First-principles data

Task: estimate the r²SCAN result for P42/nmc tetragonal ZrO₂, Ca on 6.25% of cation sites, compensating O vacancies on 3.12% of O sites (relaxed lattice parameters and positions (zero stress), one Zr₃₀Ca₂O₆₂ SQS, no configurational averaging) (remark: not checked against measurements).
Answer: min(a_pc, b_pc, c_pc) 5.120 Å, middle pseudocubic lattice parameter 5.124 Å and longest pseudocubic lattice parameter 5.193 Å

Task: estimate the PBEsol result for perovskite-type BaTiO₃ (film orientation: (110), biaxial strain: +2%, space group: Cm, No. 8) (remark: not checked against measurements).
Answer: strain energy relative to the unstrained cell 37.8 meV per formula unit and average in-plane normal stress (positive in tension) 4.6 GPa

Q: What does PBEsol give for tetragonal HfO₂:Ce (P42/nmc, Ce at 6.25% of cations) (coherent with the (001) plane of the polar phase at 0% biaxial strain, in its own most stable orientation, one SQS supercell (Hf₃₀Ce₂O₆₄)) (remark: not checked against measurements)?
A: The mean electronic dielectric constant is 5.35.

Task: estimate the r²SCAN result for an O atom (bonded to 2 In and 2 Zn; 3.03 Å from the defect) at an O vacancy (charge 0; the missing O was bonded to 4 In; nearest metals In at 1.7 Å, In at 1.9 Å, In at 2.4 Å, In at 2.7 Å and In at 3.5 Å) in amorphous In-Ga-Zn oxide (In:Ga:Zn = 4:1:1) (remark: not checked against measurements; a learned potential made the glass; with the core hole its sign may differ).
Answer: initial-state contribution to the O 1s binding energy shift from the average over O atoms in the defect-free film 0.25 eV and initial-state O 1s core-level binding energy shift relative to the same atom in the defect-free structure 0.20 eV

Task: estimate the ωB97M-V//ωB97X-D3(BJ) result for the gas-phase dissociative electron attachment e⁻ + InF3(C2H4) → InF2(C2H4) + F⁻ (remark: not checked against measurements).
Answer: thermodynamic threshold energy at 0 K 1.35 eV

Q: What does HISS give for a defect pair of the hydrogen interstitial and a tin substitutional on gallium in indium gallium zinc oxide (P2/m, no. 10) (no cation disorder, net spin moment 1 μB in charge state +1 and 0 μB in charge state 0, charge state 0 being a metastable configuration) (remark: one charge is never the lowest (negative U); the pair isn't bound at some charges; one vibration describes it poorly; such barriers missed their lab check, and real ones can be far lower)?
A: The electron capture barrier E_b (classical, CCD, initial charge state q = +1) is 0.07 eV and the hole capture barrier E_b (classical, CCD, initial charge state q = 0) is 1.08 eV.

Task: estimate the r2SCAN+SOC result for NiAs-type AuSn (remark: not checked against measurements).
Answer: A_FS (sum of spin-up and spin-down) 26.6 Å⁻², average carrier speed at the Fermi level 12.0 ×10⁵ m/s and electronic density of states at the Fermi energy, N(E_F) 0.328 states/(eV atom)

Q: What does r2SCAN+rVV10 give for Cu_5 on Ge(100)-(2×1) fully terminated by H at one H per dimer atom (putative global minimum, unreacted with the surface) (remark: this method missed its lab check; rests on an intact structure that is metastable against reacting with the surface)?
A: The per-atom energy with the bulk metal as zero is 1.36 eV, the average binding energy per atom of the supported cluster, free-atom reference (positive = bound) is 2.77 eV and the energy required to break up into separate 3- and 2-atom clusters on the surface is 1.33 eV.